DFT results

NbRe3S4Te4 [R3m], neutral S on the Re site, 24-atom cell by DFT (PBE) => density of states N(E) averaged over approximately E_F ± 0.4 eV 0.392 states/eV per atom
face-centered cubic Pt, neutral Pt vacancy, 27-atom cell by DFT (r2SCAN) => density of states N(E) averaged over approximately E_F ± 0.4 eV 1.383 states/eV per atom
V2Si3C5 [P3m1] by DFT (PBE) => density of states N(E) averaged over approximately E_F ± 0.4 eV 0.392 states/eV per atom, spin polarization around the Fermi energy 7.65 %, maximum site-projected spin moment 0.125 μ_B
Si7C [P-43m] by DFT (LDA) => density of states N(E) averaged over approximately E_F ± 0.4 eV 0.079 states/eV per atom
AgAl [R-3m], neutral Ag on the Al site, 32-atom cell by r2SCAN+D4 => density of states N(E) averaged over approximately E_F ± 0.4 eV 0.296 states/eV per atom
LiBC5 [Amm2], neutral N interstitial, 28-atom cell by DFT (PBE) => density of states N(E) averaged over approximately E_F ± 0.4 eV 0.109 states/eV per atom
YTaMo3W [R3m] by DFT (r2SCAN) => density of states N(E) averaged over approximately E_F ± 0.4 eV 0.514 states/eV per atom
Zr5Al2C3 [R-3m], B substituting for C (site 1 of 2), 1 in 9 by DFT (LDA) => density of states N(E) averaged over approximately E_F ± 0.4 eV 0.396 states/eV per atom
WTaTe4 [P-6m2], Fe substituting for W, 1 in 4 by rev-vdW-DF2 => density of states N(E) averaged over approximately E_F ± 0.4 eV 0.557 states/eV per atom, spin polarization around the Fermi energy 10.06 %, total magnetization of the cell 1.377 μ_B, maximum site-projected spin moment 1.557 μ_B
TaSe2, Cl-on-Se substitution in a sheet, 7.14% Cl by DFT (PBEsol) => density of states N(E) averaged over approximately E_F ± 0.4 eV 0.604 states/eV per atom
NbMoSe4 [P-3m1] by GFN1-xTB (tight binding) => density of states N(E) averaged over approximately E_F ± 0.4 eV 0.532 states/eV per atom
lautite (CuAsS) [Pnma], Ni-on-Cu substitution, 1 in 8 by AM05 => density of states N(E) averaged over approximately E_F ± 0.4 eV 0.189 states/eV per atom